DFT results

DFT (PBEsol) gives Ca₂PdCu (Fm3̄m, #225) a Θ_D (elastic) of 271.2 K.
DFT (PBEsol) gives Sc₃In₃GaN₇ (R3m, #160) a Θ_D (elastic) of 619.5 K.
hybrid DFT (HSE06) predicts that TaPdCu (P6̄m2, #187) has a Θ_D (elastic) of 299.9 K.
DFT (PBEsol) predicts that BaSrLuAsO6 (F-43m) has a Θ_D (elastic) of 498.4 K.
GAM predicts that Sc2InAl3N6 (P-3m1) has a Θ_D (elastic) of 731.4 K.
DFT-LDA predicts that Cu₂CdSiSe₄ (I4̄2m, #121) has a Θ_D (elastic) of 266.8 K.
GAM gives Au₂Ga₂S₃Se (C2, #5) a Θ_D (elastic) of 179.6 K.
hybrid DFT (HSE06) gives IrPd (P-6m2) a Θ_D (elastic) of 243.9 K.
hybrid DFT (HSE06) predicts that BaTiWO₆ (P312, #149) has a Θ_D (elastic) of 353.1 K.
hybrid DFT (HSE06) gives NbZrCu₂ (P4mm, #99) a Θ_D (elastic) of 345.0 K.
DFT (PBEsol) predicts that Ba₂CdTe₂F₂ (P4̄m2, #115) has a Θ_D (elastic) of 206.2 K.
PET-OMat-S (machine-learned potential) predicts that InGa₅NPSb₄ (Pmm2, #25) has a Θ_D (elastic) of 272.6 K.
hybrid DFT (HSE06) gives HfZrO (P3m1, #156) a Θ_D (elastic) of 441.3 K.
DFT (PBEsol) predicts that Ti₄CN₃ (Pmmm, #47) has a Θ_D (elastic) of 966.7 K.
PET-OMAD-S (machine-learned potential) predicts that Nb₆SnIr (Pm3̄, #200) has a Θ_D (elastic) of 336.8 K.
PET-MAD-S 1.6+D3(BJ) (machine-learned potential) gives Cu₂ZnSiSe₂Te₂ (Fmm2, #42) a Θ_D (elastic) of 256.7 K.
DFT (PBEsol) predicts that MoRuGe (P-6m2) has a Θ_D (elastic) of 429.4 K.
DFT (r2SCAN) predicts that SrSiN₂ (I4̄2d, #122) has a Θ_D (elastic) of 579.1 K.
DFT (PBEsol) gives TaCuZn₂ (P4mm, #99) a Θ_D (elastic) of 333.4 K.
hybrid DFT (HSE06) predicts that Ti₂ZnAl (P4/mmm, #123) has a Θ_D (elastic) of 465.8 K.
hybrid DFT (HSE06) predicts that CdY₃N (Pmmm, #47) has a Θ_D (elastic) of 298.2 K.
DFT (PBEsol) predicts that GeHfO₃ (R3m, #160) has a Θ_D (elastic) of 362.7 K.
DFT (PBEsol) gives GaB4P5 (R3m) a Θ_D (elastic) of 713.7 K.
DFT-LDA gives LiAgTaNbO₆ (R3, #146) a Θ_D (elastic) of 450.4 K.